DFT results

With CAM-B3LYP, we obtain for ordered In₀.₆Ga₀.₄P (space group #44) a computed largest eigenvalue gap in the neighborhood of the Fermi level of 4.225 eV and a computed occupied-unoccupied gap of 4.225 eV. With HSE06 hybrid DFT, we obtain for alpha-PbCl2-type MnF₂ (remark: not the ground state) a computed largest eigenvalue gap in the neighborhood of the Fermi level of 4.746 eV, a computed occupied-unoccupied gap of 4.746 eV and a highest spin moment of any atom of 4.667 Bohr magnetons. In the lab, MnF2 (rutile, P42/mnm) shows a band gap of 9.0 eV and an ordered moment of 5 μB (for Mn). Calculations on a two-dimensional crystal of ReSeTe with HISS+SOC yield a computed largest eigenvalue gap in the neighborhood of the Fermi level of 1.747 eV and a computed occupied-unoccupied gap of 1.747 eV. Calculations on Cd4HgZnS6 (space group P3m1) with HSE06 hybrid DFT yield a computed largest eigenvalue gap in the neighborhood of the Fermi level of 1.684 eV and a computed occupied-unoccupied gap of 1.684 eV.